compound; symmetry; system; theory; remark; result
Ir2Ta; Pnma, no. 62; Ti_Ta center, 1-in-8 replacement; r²SCAN; -; average DOS within approximately ±0.4 eV of the Fermi level 0.519 states/eV per atom
Au3Sb2; P21/c, no. 14; -; HSE06; -; average DOS within approximately ±0.4 eV of the Fermi level 0.296 states/eV per atom
PdIrSi; F-43m, no. 216; Ir_Si^{0} center, simulation box of 48 atoms; HSE06; -; average DOS within approximately ±0.4 eV of the Fermi level 0.332 states/eV per atom
Re3SnS4Te4; R3m; neutral Sn-on-Te antisite (next to 2 Re and 1 Sn), 24-atom cell; PBEsol; -; average DOS within approximately ±0.4 eV of the Fermi level 0.414 states/eV per atom
Bi2RuZr6; P31m, no. 157; Zr_Bi^{0} center, simulation box of 27 atoms; PBEsol; -; average DOS within approximately ±0.4 eV of the Fermi level 0.991 states/eV per atom
SnZnNb4C2; P-6m2, no. 187; -; LDA; -; average DOS within approximately ±0.4 eV of the Fermi level 0.500 states/eV per atom
GeSi6C; R3m, no. 160; -; r²SCAN; -; average DOS within approximately ±0.4 eV of the Fermi level 0.043 states/eV per atom
CuNi2Co7; P3m1, no. 156; -; r2SCAN+rVV10; -; "average DOS within approximately ±0.4 eV of the Fermi level 0.723 states/eV per atom; spin polarisation near the Fermi level -63.12 %; largest single-site spin moment (m_max) 1.909 Bohr magnetons"
BaYCuNiO5; P4mm; neutral Y vacancy, 36-atom cell; PBEsol; -; average DOS within approximately ±0.4 eV of the Fermi level 0.481 states/eV per atom
ScCu6Si2; P4/mmm; neutral Si vacancy, 36-atom cell; r²SCAN; -; average DOS within approximately ±0.4 eV of the Fermi level 0.353 states/eV per atom
LaMo11Ir4; P1; middle pair; PBEsol; doubtful: the cells may differ in a second way, such as a distortion that only some of them made, so their differences needn't come from the stated change; "average DOS within approximately ±0.4 eV of the Fermi level 1.007 states/eV per atom; energy of the pair relative to the two isolated defects -1.281 eV"
BaPbVO4; Cmcm; -; r²SCAN; -; "average DOS within approximately ±0.4 eV of the Fermi level 0.294 states/eV per atom; spin polarisation near the Fermi level 97.10 %; largest single-site spin moment (m_max) 0.892 Bohr magnetons"
Y3Si2; P4/mbm, no. 127; Al_Si center, dopant: Al, 12.5%; PBEsol; -; average DOS within approximately ±0.4 eV of the Fermi level 0.874 states/eV per atom
AlCoY2; P4/mmm, no. 123; Zn_Al center, 1-in-8 replacement; HSE06; -; "average DOS within approximately ±0.4 eV of the Fermi level 0.416 states/eV per atom; spin polarisation near the Fermi level 18.44 %; largest single-site spin moment (m_max) 1.782 Bohr magnetons"
Al2PAs; R-3m, no. 166; Sb_As center, dopant: Sb, 25%; MS-PBEl; -; average DOS within approximately ±0.4 eV of the Fermi level 0.261 states/eV per atom
AlCu4WTi2; P21/m, no. 11; -; r2SCAN+D3(BJ); -; average DOS within approximately ±0.4 eV of the Fermi level 0.609 states/eV per atom
Al2Cu3CoTi2; Pm, no. 6; Co_Cu^{0} center (next to 3 Al, 2 Co, 2 Cu and 2 Ti), simulation box of 32 atoms; vdW-DF3-opt1; -; average DOS within approximately ±0.4 eV of the Fermi level 0.726 states/eV per atom
PdCu6; R-3m; Zn substituting for Cu (site 3 of 3), 1 in 24; HSE06; -; average DOS within approximately ±0.4 eV of the Fermi level 0.227 states/eV per atom
AlCu2AgS4; I-42m, no. 121; Cd_Al center, 1-in-4 replacement; LDA; -; average DOS within approximately ±0.4 eV of the Fermi level 0.638 states/eV per atom
InMg7; Fm-3m, no. 225; -; PBEsol; doubtful; average DOS within approximately ±0.4 eV of the Fermi level 0.414 states/eV per atom
TaSn3Se8; P-3m1; neutral Sn vacancy (site 2 of 2), 36-atom cell; vdW-DF-C09; -; average DOS within approximately ±0.4 eV of the Fermi level 0.532 states/eV per atom
AlZn4Au3Sr2; P-4m2, no. 115; V_Sr^{0} center, simulation box of 30 atoms; AM05; -; average DOS within approximately ±0.4 eV of the Fermi level 0.416 states/eV per atom
CuPtBa; P-6m2, no. 187; -; r2SCAN+D3(BJ)-ATM; -; average DOS within approximately ±0.4 eV of the Fermi level 0.400 states/eV per atom
Fe2BaSe4; I4/m, no. 87; -; LAK; "not the ground state; doubtful"; average DOS within approximately ±0.4 eV of the Fermi level 0.866 states/eV per atom
Ag3Ni2Co3; Cmmm, no. 65; -; AM05+SOC; -; "average DOS within approximately ±0.4 eV of the Fermi level 1.307 states/eV per atom; largest single-site spin moment (m_max) 1.777 Bohr magnetons; maximum absolute m_orb over all atomic sites 0.149 Bohr magnetons"
Hf4GeC2Bi; P-6m2, no. 187; Si_Ge center, 1-in-4 replacement; r²SCAN; -; average DOS within approximately ±0.4 eV of the Fermi level 0.401 states/eV per atom
Nb5Ta2HfN8; P1, no. 1; V_N^{0} center (site 1 of 8), simulation box of 32 atoms; r2SCAN+SOC; -; average DOS within approximately ±0.4 eV of the Fermi level 0.254 states/eV per atom
Sn2Si5; P1, no. 1; -; HSEsol+SOC; -; average DOS within approximately ±0.4 eV of the Fermi level 0.051 states/eV per atom
Ni5AgTe8; I-4m2, no. 119; V_Ni^{0} center (6-fold site), simulation box of 28 atoms; SCAN+rVV10; -; average DOS within approximately ±0.4 eV of the Fermi level 0.621 states/eV per atom
Al3PdRh2; P4/mmm, no. 123; -; WC; -; average DOS within approximately ±0.4 eV of the Fermi level 0.328 states/eV per atom
Cu4Sc2YMg; R-3m, no. 166; V_Sc^{0} center, simulation box of 32 atoms; r²SCAN; -; average DOS within approximately ±0.4 eV of the Fermi level 0.656 states/eV per atom
GaAl5Hf2; C222, no. 21; -; PBEsol; -; "average DOS within approximately ±0.4 eV of the Fermi level 0.341 states/eV per atom; highest Gamma-point phonon wavenumber of the calculated cell 347.9 cm^-1; enthalpy of mixing ΔH_mix from the I4/mmm end members HfGa3 and HfAl3 3.747 meV atom⁻¹"